crystal  space group  case  theory  remark  defect formation energy at mid-gap [eV]
BaGa2As2  P21/c, No. 14  barium vacancy, growth conditions most conducive to defect formation  r2SCAN+rVV10 with HSE06 band edges  further charges may be stable  1.13
fibrous red P  -  copper interstitial defect, growth conditions most conducive to defect formation  r2SCAN+rVV10 with HSE06 band edges  further charges may be stable  0.89
MgPdPt2O6  Cmmm, No. 65  interstitial magnesium, in equilibrium with the competing phases the host would decompose into  r2SCAN with HSE06 band edges  further charges may be stable  4.37
CaMg2Bi2  P-3m1, No. 164  lithium incorporated on the magnesium sublattice, growth conditions most conducive to defect formation  r2SCAN+rVV10 with HSE06 band edges  -  -0.26
Li2C6H4O8S2·2H2O  P-1, No. 2  lithium vacancy, in equilibrium with the competing phases the host would decompose into  r2SCAN+rVV10 with HSE06 band edges  further charges may be stable  0.49
InVO4-III  -  fluorine incorporated on the oxygen sublattice, 8f site at (0, 0.25, 0.05), most favorable growth conditions for the defect  r2SCAN with HSE06 band edges  further charges may be stable  0.08
Sb4Se3S3  Pmc21, No. 26  hydrogen interstitial defect, growth conditions most conducive to defect formation  r2SCAN+rVV10 with HSE06 band edges  -  0.77
In3AlN4  Cm, No. 8  carbon incorporated on the nitrogen sublattice, Wyckoff position 2a at (0.2, 0, 0.22), chemical potentials set by the host's decomposition phases  r2SCAN with HSE06 band edges  further charges may be stable  2.68